First-principles data

Task: estimate the a collision-limit estimate on ωB97M-V//PBE0-D3(BJ) result for the gas-phase reaction Fe(CO)4(SMe2) → Fe(CO)4 + Me2S (remark: not checked against measurements; unsure, as CCSD(T) disagrees; a ground state's spin is unsure).
Answer: upper-bound log10 k(p→∞) at 200 °C, with k in s⁻¹ 8.3, upper-bound log10 k(p→∞) at 300 °C, with k in s⁻¹ 10.4 and upper-bound log10 k(p→∞) at 400 °C, with k in s⁻¹ 11.8